DFT results

Calculations on C₂H₄(ads) → CH₂CH(ads) + H(ads) on the Ru(0001) surface with r²SCAN+rVV10//rev-vdW-DF2 (remark: not checked against measurements) yield a ΔE_r (each adsorbed species calculated separately) of -0.35 eV.
Calculations on Pca21-phase ZrO₂ with Ge on 6.25% of cation sites, the Ge dopants taking adjacent cation planes normal to the polar phase's c axis in succession (supercell of Zr₃₀Ge₂O₆₄, σ_ij = 0 for all components) with DFT-LDA (remark: not checked against measurements) yield a ⟨ε_∞⟩ of 5.44.
With r2SCAN meta-GGA, we obtain for w-GaN with 6.25% Ge and 2.08% compensating vacancies on the cation sublattice (relaxed lattice parameters and positions (zero stress), one Ga₄₄Ge₃N₄₈ SQS, no configurational averaging) (remark: the same calculation in HSE06 missed its lab check) a computed band gap (counting any defect levels) of 1.2 eV.
With HSE06-D3(BJ)//r²SCAN+rVV10, we obtain for the etch reaction HfF4(s) + pyridine(g) → HfF4(py)(g) (py = pyridine) of bulk HfF4 in C2/c (remark: only r2SCAN+rVV10 has a lab check's verdict) an overall reaction energy, normalised to the number of atoms removed of 1.26 eV.
Calculations on the point defect Cd_Pb in lead zirconate in Pbam (4h site, CN = 8 (O), d_avg = 2.73 Å) with HSE06 hybrid DFT yield a most positive thermodynamically stable charge state of 2 e and a minimum stable charge q_min of -2 e.
Calculations on an O atom (bonded to 1 In, 1 Ga and 2 Zn; 3.00 Å from the defect) at interstitial H (charge -1; as H on metal; nearest metals Ga at 1.5 Å, Ga at 2.5 Å, Ga at 2.6 Å, Zn at 3.2 Å and Ga at 3.4 Å) in underdense amorphous InGaZnO₄ of density 5.53 g/cm³ with LAK on r²SCAN geometries (remark: such values missed their lab check; a learned potential made the glass; usually not the lowest form at this charge; includes a lasting rearrangement of the glass) yield a nuclear quadrupole coupling constant C_Q of ¹⁷O of -2.61 MHz.
Calculations on the point defect Oᵢ in gallium phosphide (N_defect = 1e20 cm^-3, charge state -2, free-carrier scattering omitted) with HSE06 (partly with r²SCAN force constants) + T-matrix and Boltzmann transport (remark: the same calculation in r2SCAN missed its lab check on dopants that give free carriers; the defect's scattering is probably a little low) yield a κ_L (300 K, boundary MFP 20 nm) of 5.82 W/m-K, a κ_L (300 K, boundary MFP 100 nm) of 11.7 W/m-K and a κ_L (300 K, boundary MFP 1000 nm) of 22.7 W/m-K.
Calculations on Ti(N(CH₃)₂)(NH₂)/TiN(100) (N/Ti-terminated) with rev-vdW-DF2 yield a minimum adsorbate–surface Ti–N distance of 1.88 Å, a shortest Ti_ads–Ti_surf distance of 2.87 Å, a minimum adsorbate–surface N–Ti distance of 2.26 Å, a longest Ti-N bond length in the adsorbate of 2.07 Å and a C-N bond length of the adsorbed species of 1.47 Å.
With HISS, we obtain for V_In with added H near the a-HfO₂/a-In₃GaZn₂O₈ interface (in the amorphous In₃GaZn₂O₈, 3.2 Å away from interface 1) (remark: one site in one model; includes a wider rearrangement of the stack; not checked against measurements) an energy required to remove the H atom to a free neutral atom at fixed defect charge +1 of 4.55 eV, an energy required to remove the H atom to a free neutral atom at fixed defect charge 0 of 4.72 eV and an energy required to remove the H atom to a free atom, with the Fermi level at midgap of amorphous In₃GaZn₂O₈ of 4.72 eV.
With transition-state theory on r²SCAN+rVV10, we obtain for tetrakis(dimethylamido)hafnium adsorbed on a full inhibitor layer of trichloro(propyl)silane (bound by Si(nPr)Cl3 → SiC3H7Cl2* + Cl*; 2.0 per nm²) on bare (111) face of copper (1.48 nm² supercell, gas pressure 10 Pa) (remark: not checked against measurements; with estimated vibrations) a log₁₀ of the equilibrium fractional surface coverage of the undissociated molecule at 250 °C, reactions excluded of -9.0.
With r²SCAN+rVV10, we obtain for the reaction O-[C6H11]* + MoCl5 → O-MoCl4* + [C6H11]Cl at a full inhibitor layer of 3-hexyne (bound by hexyne + H* → C6H11*; 2.7 per nm²), less one molecule per cell, on amorphous TiO₂ surface with an OH density of 4.1 nm⁻² (1.46 nm² supercell) (remark: not checked against measurements; an unconfirmed saddle; one patch of a glass that a learned potential made) a transition-state energy relative to the separated reactants of 0.01 eV and a barrier height measured from the adsorbed state of 1.46 eV.
With HSE06 on r²SCAN+rVV10 geometries, we obtain for a stack of WSe2, MoSe2 and WSe2 (bottom to top) in AbA BcB AbA stacking (sites lettered from the bottom, anions in capitals, strained to a common lattice) (remark: not checked against measurements) a computed band gap of 1.6 eV.
Calculations on gaseous CoI(CO)3 (name: tricarbonyliodocobalt) with ωB97M-V//ωB97X-D3(BJ) (remark: a ground state's spin is unsure; spin-contaminated) yield a ΔE for cation relaxation from the neutral equilibrium structure of -0.37 eV.
Calculations on the threading dislocation of pure edge character (Burgers vector a) in indium nitride in P6₃mc (Burgers vector 1/3⟨11-20⟩, line along [0001], glide plane (1-100), core structure: 4 ring, dipole array with cores 20 Å apart) with LAK on r²SCAN geometries (remark: not checked against measurements; the cell has little or no gap, so it may not be converged) yield a dislocation line energy (core + elastic) of 1.712 eV/Å.
With r2SCAN meta-GGA, we obtain for the asymmetric 48.9° grain boundary (1 -4 0)/(-10 -2 7) (Σ51) in CsCl-type RhAl a largest Voronoi-vertex distance to the nearest nucleus of 2.22 Å.
Calculations on the (101) surface of tetragonal (P42/nmc) HfO2 (indexed on the primitive cell, with water at a chemical potential of -1.0 eV from a free molecule's energy at 0 K, lowest termination found) with r²SCAN+rVV10 (remark: this method missed its lab check) yield a surface energy of 1.11 J/m².
Calculations on an isolated pair of neutral C and O atoms (lowest electronic state found, spin-unrestricted) with scalar-relativistic LDA (remark: unlike r2SCAN's) yield a number of excess majority-spin electrons at a distance of 0.05 Å of 0.00, a number of excess majority-spin electrons at a distance of 0.25 Å of 0.00 and a number of excess majority-spin electrons at a distance of 0.3 Å of 0.00.
With optB88-vdW//rev-vdW-DF2, we obtain for HCHO(ads) → HCO(ads) + H(ads) on Al-terminated Al₃Ta(110) (remark: the same calculation in rev-vdW-DF2 missed its lab check) an activation barrier relative to the adsorbed reactant of 1.01 eV and an apparent activation barrier, referenced to the gas-phase reactant of -0.65 eV.
Calculations on the band of the bend of SiH bonded to C and two Si (the 3rd highest in wavenumber of 3 such; one mode per cell) at the reacting site after the step Si2H6(g) → Si2H5* + H* (at the two atoms of one dimer (bare Si and bare C)) on clean Si(001)-2×1 (2.4 nm² cell) with r²SCAN+rVV10 (remark: the product may have lower forms) yield a harmonic frequency of 614 cm⁻¹ and a harmonic frequency with H replaced by D of 457 cm⁻¹.
Calculations on CCCCC adsorbed on CoAl(110) exposing both Al and Co atoms with RPBE//rev-vdW-DF2 (remark: the same calculation in rev-vdW-DF2 missed its lab check) yield a formation energy ΔE_f with respect to gaseous CH₄ and H₂ of 9.91 eV.
With transition-state theory on rev-vdW-DF2//r²SCAN+rVV10, we obtain for the reaction O-H* + HfCl4 → O-HfCl3* + HCl (first ligand exchange) on hydroxylated α-Al2O3(1-102), with 4.1 terminal OH and 4.1 bridging OH per nm² (1.22 nm² surface cell) (remark: r2SCAN+rVV10 missed its lab check on barriers; the products lie above the transition state) a common logarithm of the rate constant in s⁻¹ for going from an intermediate over the barrier at 100 °C of -5.4, a common logarithm of the rate constant in s⁻¹ for going from an intermediate over the barrier at 200 °C of -1.3, a common logarithm of the rate constant in s⁻¹ for going from an intermediate over the barrier at 300 °C of 1.4 and a common logarithm of the rate constant in s⁻¹ for going from an intermediate over the barrier at 400 °C of 3.3.
With r²SCAN with HSE06 band edges, we obtain for the point defect Ta_C in 4H-silicon carbide in P6₃mc (2a site, CN = 4 (Si), d_avg = 1.89 Å) (remark: spin-orbit coupling matters here, and is left out; less sure for a partly filled d or f shell; the host's gap may be too narrow) a (1+/2+) double donor level above the valence band of 1.36 eV and a (1+/2+) double donor level below the conduction band of 1.78 eV.
With HSE06 hybrid DFT, we obtain for V_O with added Cl near the a-HfO₂/a-In₂O₃ interface (in the amorphous In₂O₃, 6.5 Å away from interface 1) (remark: one site in one model; a lower structure may be missing; not checked against measurements) a binding energy with respect to atomic Cl (positive = exothermic binding) at E_F = E_V of amorphous In₂O₃ of 1.31 eV, an energy required to remove the Cl atom to a free atom, with the Fermi level at midgap of amorphous In₂O₃ of 2.33 eV and a chlorine binding energy (positive when bound, relative to the free atom) for E_F at the bottom of the conduction band of amorphous In₂O₃ of 3.35 eV.
With ωB97X-D3(BJ), we obtain for the transition state of the gas-phase reaction Al(CH3CH(CH3)O)(CH3)2 + SiF(OH)(OSiH3)2 → Al(OSiF(OSiH3)2)(CH3CH(CH3)O)(CH3) + CH4 (singlet path; second reactant: a molecular model of a silanol beside a fluoride; surface modeled: silica) a magnitude of the imaginary wavenumber of 1187 cm⁻¹, a length of the extra aluminum-hydrogen bond connecting the two reaction partners of 1.81 Å, a Mayer bond order of the additional Al–H bond between the two reactants of 0.15 and an overall charge on the first reactant's atoms by Hirshfeld (stockholder) partitioning of 0.06 e.